First-principles data

r2SCAN+rVV10 gives the hcp Ru(0001) / one sheet of h-BN / hcp Ru(0001) junction (bottom to top, 13:16:13 surface-cell match, max strain 1.4%, close-packed rows of each layer rotated 14° then 14° from the layer below, zigzag rows for the sheet) (remark: the same calculation in r2SCAN missed its lab check; an idealized interface; a layer is distorted or partly rebuilt) a work of adhesion (between the lower Ru and the h-BN) of 1.02 J/m².